Simulation summary

We ran r²SCAN on Hg2 S2 Se2 Ti1 in #42 and found that its volume is 27.4 Å³/atom.
We ran DFT-LDA on CsNaZn2P2 in P4mm and found that its elastic constant C13 is 14.29 GPa, its elastic constant C33 is 36.15 GPa, its elastic constant C44 is 3.96 GPa and its Poisson's ratio (Hill average) is 0.318.
We ran r²SCAN on Hf1 N2 Ti2 in #71 (at 7.5 GPa) and found that its longest distance from Ti to its first shell of neighbours is 2.082 Å and its change in volume is -3.276 %.
When Al4 Fe1 Mn3 in #123 (+3% biaxial strain in the (110) plane) is calculated with HSE03 (remark: doubtful: it relaxed to a cell whose proportions differ from the given one's by over 8%), the magnetic moment is 1.68 μB/atom.
We ran r²SCAN+rVV10 on Mo1 O4 W1 in #160 and found that its hole mass (harmonic mean over directions) is 0.490 m_e.
When Al2PSb in Pmc21 (at 6 GPa) is calculated with r²SCAN, the lattice constant a is 3.998 Å, the lattice constant b is 6.941 Å, the lattice constant c is 6.600 Å, the density is 3.748 g/cm³, the mean distance to the nearest neighbour is 2.395 Å and the shortest distance from Al to its first shell of neighbours is 2.326 Å.
When Ag1 Ga2 Zr1 in #123 (+3% biaxial strain in the (001) plane) is calculated with HSE, the computed band gap is 0.00 eV.
We ran MACE-MPA-0 (machine-learned potential) on Be1 Cd1 Hg1 Te3 in #44 and found that its bulk modulus is 43 GPa.